A Cl atom (in Cl5W; bonded to W, and to Zr of the surface; one of 2 alike) of reacted WCl6 (split into Cl5W (on O and Zr) and Cl (on Zr)) on bare monoclinic-phase ZrO2 (-111) substrate (coverage 0.75 per nm²) was studied in r²SCAN on r²SCAN+rVV10 geometries (remark: other products may be lower; less sure, as electrons probably drifted into a level that the hole pulls down), where its final-state partial charge on Cl from Bader analysis, including the charge of the core hole equals 0.06 e and its adsorbate Bader electron gain in the core-hole state (overstates charge transfer) equals 0.19. A Cl atom (in Cl3H2NTa; bonded to Ta; accepting an H bond from O; one of 3 alike) of the adsorbed product of the step O-TaCl4* + NH3 → O-TaCl3(NH2)* + HCl (earlier: TaCl5 binds at O-H and loses Cl as HCl) on silanol-terminated SiO2 (α-cristobalite, (101) face) with 4.9 single ≡Si–OH sites per nm² (coverage 0.61 per nm²) was studied in r²SCAN on r²SCAN+rVV10 geometries (remark: the product may have lower forms), where its Q_Bader of Cl (ground state) equals -0.61 e, its final-state partial charge on Cl from Bader analysis, including the charge of the core hole equals 0.07 e, its adsorbate Bader electron gain in the core-hole state (overstates charge transfer) equals 0.14 and its peak-to-peak variation of the initial-state chlorine 2p3/2 shift among like atoms equals 0.21 eV.